Calculated properties

## Zn$_5$InGe in P4/mmm
DFT (r2SCAN) results
volumetric mass density: 6.954 g/cm3
avg. NN distance r$_{NN}$: 2.691 angstrom
lattice constant a: 4.070 angstrom
c lattice constant: 7.414 angstrom
average distance from the Zn site to its first coordination shell: 2.907 angstrom

## CoIn in Pm$\bar{3}$m, same cell size and shape as RhIn
PBEsol+SOC results
total magnetic moment per atom: 0.27 μB/atom